r2SCAN (VASP) predicts that Cr interstitial at the (111) coherent twin boundary in Ge (germanium) (Fd-3m) (q = +1) has a m(Cr) at the energetically preferred site within the fault of 3.98 μB and a magnetic moment of the chromium atom at a site remote from the fault plane of 3.86 μB.